[r2SCAN+rVV10 with HSE06 band edges] Al2O3(0001) (corundum type) with a Rh(111) overlayer: φBn = 5.54 eV
[r2SCAN+rVV10 with HSE06 band edges] TiSi2(010) (Cmcm) deposited on cubic PrN(100) (remark: this method failed a lab check: a barrier's change between two metals on one substrate; 4f levels left out): φBn = -0.381 eV, φBp = 0.799 eV
[PBEsol] Bi1 Hf2 O8 Y1 in P-1, #2: K0 = 124 GPa
[r2SCAN+rVV10 with HSE06 band edges] rhombohedral Ba3As2O8(0001)/orthorhombic BaPdS2(110) heterojunction: valence band offset Ev(Ba3As2O8) − Ev(BaPdS2) = -2.90 eV, conduction band offset Ec(Ba3As2O8) − Ec(BaPdS2) = 2.17 eV
[r2SCAN] Ba2 O6 Pb1 Ti1 in Fm-3m, #225: shear modulus = 90 GPa, tensile modulus = 225 GPa
[r2SCAN] ZrGe2 contact to CdSe(0001): interfacial energy = -0.675 J/m^2
[r2SCAN+rVV10] Fm-3m Pt(111) on Cmmm BiTi8O7(010), fit 2: work of separation W_sep = 3.74 J/m^2, d_min (film–substrate) = 2.44 Å, contact potential difference = 2.69 eV
[r2SCAN+rVV10] delafossite PtCoO2(0001) deposited on body-centered tetragonal In(001), lattice match 4: work of separation W_sep = 4.24 J/m^2, d_min (film–substrate) = 2.57 Å, contact potential difference = 1.35 eV
[r2SCAN+rVV10 with HSE06 band edges] hexagonal MoS2(0001)/cubic HfO2(111) heterojunction: valence band offset Ev(MoS2) − Ev(HfO2) = 2.23 eV, conduction band offset Ec(MoS2) − Ec(HfO2) = -1.76 eV; vs measured: the interface of HfO2 with MoS2: conduction band offset 1.52 eV (HfO2's edge is the higher, monolayer MoS2)
[r2SCAN+rVV10 with HSE06 band edges] Fm-3m BaF2(110) on P4/nmm AcOBr(001): valence band offset Ev(BaF2) − Ev(AcOBr) = -1.39 eV, conduction band offset Ec(BaF2) − Ec(AcOBr) = 2.27 eV
[dielectric-dependent PBE0] BScO3 in contact with GaN (remark: a learned potential made the glass): theoretical Eg,ins = 7.49 eV
[r2SCAN+rVV10 with HSE06 band edges] tetragonal GeO2(110)/tetragonal MgSiAs2(101) heterojunction: valence band offset Ev(GeO2) − Ev(MgSiAs2) = -3.04 eV, conduction band offset Ec(GeO2) − Ec(MgSiAs2) = -1.04 eV
[r2SCAN+rVV10] In2O3(110) (bixbyite type) with a Ni(111) overlayer: interlayer distance at the interface = 1.49 Å
[r2SCAN+rVV10] trigonal ZrS2(0001) deposited on monoclinic AlNbO4(20-1), lattice match 2: work of separation W_sep = 0.186 J/m^2, d_min (film–substrate) = 2.81 Å, interface dipole (ID) = -0.157 eV
[HSE06 + spin-orbit coupling] Ga0.875In0.125As/GaSb0.4375As0.5625 interface, coherently strained to (001)-oriented GaAs: conduction band offset Ec(GaAs0.5625Sb0.4375) − Ec(In0.125Ga0.875As) = 0.299 eV, valence band offset Ev(In0.125Ga0.875As) − Ev(GaAs0.5625Sb0.4375) = -0.522 eV, theoretical energy gap of Ga0.875In0.125As = 1.09 eV, theoretical energy gap of GaSb0.4375As0.5625 = 0.866 eV
[r2SCAN+rVV10 with HSE06 band edges] trigonal SnS2(0001)/orthorhombic CrSBr(001) heterojunction: valence band offset Ev(SnS2) − Ev(CrSBr) = -0.339 eV, conduction band offset Ec(SnS2) − Ec(CrSBr) = 0.211 eV
[r2SCAN+rVV10 with HSE06 band edges] cubic BeS(110)/SiO2(110) (I-42d) heterojunction: valence band offset Ev(BeS) − Ev(SiO2) = 2.46 eV, conduction band offset Ec(BeS) − Ec(SiO2) = -1.29 eV
[r2SCAN+rVV10] B1 KI(100) deposited on tetragonal Ba2OTe(001): work of separation W_sep = 0.420 J/m^2, d_min (film–substrate) = 3.58 Å, interface dipole (ID) = 0.0939 eV
[HSE06] In2BrCl in Amm2: assured hole density-of-states effective mass (HSE06) = 0.42 m₀
[HSE06 with r2SCAN's spin-orbit shift] MoS2/PtS2 bilayer: theoretical energy gap of PtS2 = 2.62 eV, theoretical energy gap of MoS2 = 2.07 eV
[r2SCAN+rVV10] hexagonal Hf(10-11) deposited on rhombohedral CuAlO2(11-20) (remark: this method failed a lab check: work of separation): work of separation W_sep = 2.88 J/m^2
[r2SCAN+rVV10] cubic CaF2(110) deposited on perovskite GdGaO3(001): work of separation W_sep = 1.29 J/m^2, d_min (film–substrate) = 2.23 Å, interface dipole (ID) = -1.55 eV
[PBEsol] Bi1 In1 O12 Ta2 Y2 in P2/c, #13: theoretical density = 7.82 g/cc, energy above the convex hull of competing phases = 29 meV atom⁻¹
[r2SCAN+rVV10] Fm-3m Al(111) on P63mc CuI(11-20): d_min (film–substrate) = 2.46 Å, interface dipole (ID) = -0.285 eV